compound  system  theory  remark  result
SiFN(CH3)2(a) → N(CH3)2(a) + SiF(a), NiSi(111), Ni/Si termination  -  RPBE//rev-vdW-DF2  the surface itself rearranges  transition-state energy relative to the adsorbed reactant 0.50 eV
the reaction Ru(C2H4)Cp(CO)2* → RuCp(CO)2* + C2H4* on Ru(10-15)  -  RPBE//rev-vdW-DF2  the saddle is mainly another motion than the bond's breaking; the top lies below the separated reactants or products  transition-state energy relative to the adsorbed reactant -0.06 eV
CH2CHCH2* → CH2CH* + CH2* step on the Ni-terminated (100) facet of δ-Ni2Si, indexed with b < a < c  -  RPBE//rev-vdW-DF2  -  transition-state energy relative to the adsorbed reactant 1.32 eV
loss of one H atom from adsorbed CH3NCH2CHN(CH2)CH3 to the Co/Si-terminated CoSi(100) surface, leaving CH3N(CH2)CHCHNCH3* and H*  -  r2SCAN+rVV10//rev-vdW-DF2  the same calculation in rev-vdW-DF2 missed its lab check; the slab's lower magnetic state isn't used  transition-state energy relative to the adsorbed reactant 1.14 eV
Al–ligand bond scission on Al-terminated RuAl(100) (Al(N(CH3)2)Cl2* → AlCl2* + N(CH3)2*)  -  RPBE//rev-vdW-DF2  -  transition-state energy relative to the adsorbed reactant 1.15 eV; ETS − E(gas-phase reactant) -0.52 eV
reaction Ni(acac)2* → Ni(acac)* + acac* on Al/Ni-terminated NiAl(110) precovered with 2.4 CH3 per nm²  1.64 nm² cell, acac: acetylacetonate  optB88-vdW//rev-vdW-DF2  the same calculation in rev-vdW-DF2 missed its lab check on clean surfaces' barriers; only an estimate, as no saddle converged  transition-state energy relative to the adsorbed reactant 0.69 eV
reaction cyclo[C(CHCH2)CCHCHCH]* → cyclo[C(CH)CCHCHCH]* + CH2* on Si-terminated IrSi(011) (axes b < a < c)  -  rev-vdW-DF2  this method missed its lab check  transition-state energy relative to the adsorbed reactant 1.42 eV
reaction Si2H6* → 2 SiH3* on Si-terminated tetragonal MoSi2(112)  -  rev-vdW-DF2  this method missed its lab check; DFT didn't follow the whole path  transition-state energy relative to the adsorbed reactant 0.57 eV; ETS − E(gas-phase reactant) 0.18 eV
the reaction CH3NCH2* → CH3NCH* + H* on Mo(111)  -  RPBE//rev-vdW-DF2  -  transition-state energy relative to the adsorbed reactant 0.49 eV; ETS − E(gas-phase reactant) -0.82 eV
CCCHCC(a) → CHCC(a) + C2(a), RhAl(110), Al/Rh termination  -  RPBE//rev-vdW-DF2  -  transition-state energy relative to the adsorbed reactant 2.01 eV
reaction Al(CH3)2Cl* → Al(CH3)2* + Cl* on Al-terminated θ-CuAl2(001) precovered with 15.7 Al per nm²  supercell area of 1.46 nm²  RPBE//rev-vdW-DF2  the surface itself rearranges  transition-state energy relative to the adsorbed reactant 0.05 eV; reverse barrier height, Eb,rev, from products at infinite separation on the surface 0.19 eV; ETS − E(gas-phase reactant) -0.27 eV; change in transition-state energy from the clean surface, with both energies relative to the gas -0.07 eV
reaction Al(C2H5)(Cp)* → Al(Cp)* + C2H5* on Al-terminated Al3Ti(110)  -  RPBE//rev-vdW-DF2  the saddle has no imaginary mode on a rigid slab  transition-state energy relative to the adsorbed reactant 0.09 eV
decomposition of surface-bound Al(CH3)2F to surface-bound Al(CH3)2 and fluorine adatom on Rh(111)  -  rev-vdW-DF2  this method missed its lab check  transition-state energy relative to the adsorbed reactant 1.45 eV; ETS − E(gas-phase reactant) -0.50 eV
SiF3I(ads) → SiF2I(ads) + F(ads) on Si-terminated tetragonal WSi2(112)  -  r2SCAN+rVV10//rev-vdW-DF2  the same calculation in rev-vdW-DF2 missed its lab check  transition-state energy relative to the adsorbed reactant 0.89 eV; ETS − E(gas-phase reactant) 0.49 eV
decomposition of surface-bound CH3CHCHCH2 to surface-bound CH2CHCHCH2 and hydrogen adatom on Ir(211)  -  rev-vdW-DF2  this method missed its lab check  transition-state energy relative to the adsorbed reactant 0.38 eV
reaction Ti(Cp)* → Ti(cyclo[CCHCHCHCH])* + H* on Si-terminated C54-TiSi2(111)  -  rev-vdW-DF2  this method missed its lab check; the barrier may be too low, as DFT didn't follow the whole path  transition-state energy relative to the adsorbed reactant 1.84 eV
CHCN(a) → CH(a) + CN(a) on the cobalt (0001) surface  -  RPBE//rev-vdW-DF2  -  transition-state energy relative to the adsorbed reactant 0.67 eV
fragmentation of adsorbed CHOH into CH and OH adspecies on Si-terminated NbSi2(10-12)  -  r2SCAN+rVV10//rev-vdW-DF2  the same calculation in rev-vdW-DF2 missed its lab check; the surface itself rearranges  transition-state energy relative to the adsorbed reactant 0.64 eV
*CH3CHCH2 → *CH3CHCH + *H on Mo3Si(110) (Si-terminated)  -  rev-vdW-DF2  this method missed its lab check  transition-state energy relative to the adsorbed reactant 0.63 eV; ETS − E(gas-phase reactant) -0.12 eV
the reaction CH3NCH* → CH3NC* + H* on Ru/Si-terminated CsCl-type RuSi(110)  -  optB88-vdW//rev-vdW-DF2  the same calculation in rev-vdW-DF2 missed its lab check  transition-state energy relative to the adsorbed reactant 1.05 eV
reaction C2H2* → 2 CH* on Si-terminated MnP-type RhSi(011) (axes b < a < c)  -  RPBE//rev-vdW-DF2  -  transition-state energy relative to the adsorbed reactant 2.60 eV; ETS − E(gas-phase reactant) 0.98 eV
the reaction C2H5* → CH3* + CH2* on Si-terminated CoSi2(111)  -  rev-vdW-DF2  this method missed its lab check  transition-state energy relative to the adsorbed reactant 1.71 eV
decomposition of surface-bound CH3CCH to surface-bound CH2CCH and hydrogen adatom on W(110)  -  optB88-vdW//rev-vdW-DF2  the same calculation in rev-vdW-DF2 missed its lab check  transition-state energy relative to the adsorbed reactant 0.76 eV; ETS − E(gas-phase reactant) -3.47 eV
reaction MoCp(NH)* → Mo(Cp)* + NH* on Mo/N-terminated β-Mo2N(001)  -  RPBE//rev-vdW-DF2  -  transition-state energy relative to the adsorbed reactant 1.04 eV
the reaction CCCC* → CCC* + C* on Al/Ir-terminated IrAl(110)  -  rev-vdW-DF2  this method missed its lab check  transition-state energy relative to the adsorbed reactant 2.41 eV
the reaction Ta(N(CH3)2)4(NH2)* → Ta(HN(CH3)2)(N(CH3)2)3(NH)* on N-terminated ε-TaN(10-11)  -  optB88-vdW//rev-vdW-DF2  the same calculation in rev-vdW-DF2 missed its lab check  transition-state energy relative to the adsorbed reactant 1.07 eV
decomposition of surface-bound CH3C(O)NC to surface-bound CH2C(O)NC and hydrogen adatom on Ni(111)  -  optB88-vdW//rev-vdW-DF2  the same calculation in rev-vdW-DF2 missed its lab check  transition-state energy relative to the adsorbed reactant 1.48 eV
SiHN(CH3)2_ad → SiN(CH3)2_ad + H_ad on PtSi (011) (Si-terminated, axes b < a < c)  -  optB88-vdW//rev-vdW-DF2  the same calculation in rev-vdW-DF2 missed its lab check  transition-state energy relative to the adsorbed reactant 0.45 eV
the reaction (CH3)2NNH2* → CH3N(CH3)NH* + H* on N/Ti-terminated TiN(100)  -  r2SCAN+rVV10//rev-vdW-DF2  the same calculation in rev-vdW-DF2 missed its lab check  transition-state energy relative to the adsorbed reactant 0.67 eV; ETS − E(gas-phase reactant) -0.63 eV